TiSe$_{2}$ [P6$_{3}$/mmc, No. 194], pressurized to 2 GPa
functional: r2SCAN
remark: doubtful: it includes the strain energy of another functional's geometry
enthalpy relative to the 1T phase: 130.2 meV/atom